Crystal & Space group & Case & Functional & Change in distance of the outermost Sb atoms from the slab midplane on relaxation [Å] \\
\hline
CuSbOSe & Aem2 & (110) slab, top layer Sb, then Se & DFT-r2SCAN & -0.65 \\